| compound | system | theory | quadrupole coupling eQVzz/h of ⁶⁹Ga [MHz] | net spin on the atom (in its Voronoi cell) [electrons] |
|---|---|---|---|---|
| GaN | Pt-for-Ga substitution (Pt_{Ga}), charge 0, spin 3/2, about C3v symmetry, nucleus: Ga with 4 N at 1.93 to 1.95 Å, 3.21 Å from the atom with the most spin, mean of 6 alike | DD-PBE0 on HSE06 geometries | -4.43 | 0.010 |